We ran DFT-r2SCAN on Mg₃In₄Bi (C2/m) and found that its unscreened plasma energy of free electrons is 7.20 eV, its least unscreened plasma energy over polarisations is 5.62 eV, its lowest plasmon is 11.56 eV, its plasmonic quality −ε1/ε2 at 633 nm is 1.6, its sunlight absorbed by an opaque piece is 16 % and its daylight through a 10 nm film is 15 %.